CuCr₂O₄ (I4₁/amd), start: r²SCAN+U / G₀W₀@r2SCAN+U with spin-orbit coupling / band gap by G0W0 from r2SCAN+U with spin-orbit coupling: 1.51 eV / splitting of the conduction edge between the spins by G0W0 from r2SCAN+U with spin-orbit coupling: 1.68 eV